{"formula": "the reaction CHCHCH* → C2H2* + CH* on Mo(110)", "xc": "r²SCAN+rVV10//rev-vdW-DF2", "remark": "the same calculation in rev-vdW-DF2 missed its lab check", "reaction barrier measured from the adsorbed reactant [eV]": 0.15}
{"formula": "reaction Ru(Me-amd)2(CO)2* → Ru(Me-amd)(CO)2* + Me-amd* on Ru(10-15)", "case": "Me-amd: N,N'-dimethylacetamidinate", "xc": "RPBE//rev-vdW-DF2", "reaction barrier measured from the adsorbed reactant [eV]": 0.04, "E_a,app (from the gas-phase reactant) [eV]": -1.84}